Calculated properties

Within HSE06 at r²SCAN's lattice, a Ga substitutional on Si neighboring a N substitutional on O (Ga_Si–N_O) in alpha-quartz silica (charge -1, C1 symmetry, local vibrational mode: the only one, mainly a stretch of Si-N, in a phonon gap) (remark: its lab check passed, but had no case like this) is found to have a harmonic vibrational frequency of 1004 cm-1.

The band of the rock of CH2 bonded to C and N (mixed with the rock of CH3 bonded to C; 3 modes per cell) at the reacting site after the step Si-H* + Hf(NEtMe)4 → Si-Hf(NEtMe)3* + HNEtMe on Si(111):H with one H on every atop site (1.2 nm² cell) was studied in PBEsol (remark: the product may have lower forms), where its ω_harm (intensity-weighted mean) equals 760 cm-1.

A C substitutional on O (C_O) in alpha-alumina (charge +3, C1 symmetry, local vibrational mode: the 2nd highest of 2, an asymmetric O-C-O stretch) was studied in PBEsol at r²SCAN's lattice (remark: its lab check passed, but had no case like this; may lie within the host's longitudinal optical band), where its harmonic vibrational frequency equals 933 cm-1.

The band of the O-H stretch of weakly hydrogen-bonded OH bonded to two Hf (one mode per cell) at the reacting site after the step OH* + aniline → NHPh* + H2O on (1̄11) facet of monoclinic HfO₂ hydroxylated to 2.3 terminal and 2.3 bridging OH sites per nm² (1.3 nm² cell) was studied in PBEsol (remark: such values missed their lab check in r2SCAN+rVV10; the product may have lower forms), where its harmonic frequency equals 3329 cm-1.

Within RPBE at r²SCAN's lattice, antisite C on the Si sublattice (C_Si) in 4H-silicon carbide (P6₃mc, No. 186) (4H polytype, charge 0, C3v symmetry, local vibrational mode: the 3rd highest of 3, mainly a stretch of C-C, in a phonon gap) (remark: its lab check passed, but had no case like this) is found to have a harmonic vibrational frequency of 696 cm-1.

Within r²SCAN+rVV10, a loss peak (mostly the N-H stretch of weakly hydrogen-bonded NH bonded to two Si) in the infrared difference spectrum (after less before, reacting groups only, field normal to the surface, 20 cm-1 line width) of the step N-H* + Si(nPr)Cl3 → N-Si(nPr)Cl2* + HCl on β-Si₃N₄(0001) surface terminated with 6.0 NH₂ and 6.0 NH per nm² (1.5 nm² cell) (remark: such values missed their lab check in r2SCAN+rVV10; the product may have lower forms) is found to have a harmonic frequency of 3395 cm-1.